Formula; Case; Theory; Remark; Fragmentation energy at 0 K [eV]
the gas-phase dissociation Pt(CO)2(NMe3)⁺ → Pt(CO)2⁺ + NMe3; -; ωB97M-V//ωB97X-D3(BJ); "not checked against measurements; far from the other functionals"; 2.30
the gas-phase dissociation YH(NMe2)2⁺ → Y(NMe2)2 + H⁺; -; ωB97M-V//ωB97X-D3(BJ); not checked against measurements; 9.39
gas-phase dissociation MnCp(C2Me2)(CO)⁻ → Mn(C2Me2)(CO)⁻ + Cp; C2Me2: 2-butyne; ωB97M-V//ωB97X-D3(BJ); "not checked against measurements; a ground state's spin is unsure; spin-contaminated"; 2.98
the gas-phase dissociation SeMePh⁺ → SePh + CH3⁺; -; ωB97M-V//ωB97X-D3(BJ); not checked against measurements; 4.52
gas-phase dissociation ScEt2(NH2)⁺ → ScEt(NH2)⁺ (rearranged) + C2H5; -; ωB97M-V//ωB97X-D3(BJ); not checked against measurements; 1.06
gas-phase dissociation SeMe(NiPr2)⁺ → SeMe⁺ + NiPr2; -; ωB97M-V//ωB97X-D3(BJ); "not checked against measurements; the ion is at best metastable"; 3.76
gas-phase dissociation NbF5(PMe3)⁺ (in loosely held pieces) → NbF4(PMe3) + F⁺; -; ωB97M-V//ωB97X-D3(BJ); not checked against measurements; 14.13
gas-phase dissociation Hf(OMe)4(py)⁺ → Hf(OMe)4 + pyridine⁺; py: pyridine; ωB97M-V//ωB97X-D3(BJ); not checked against measurements; 1.87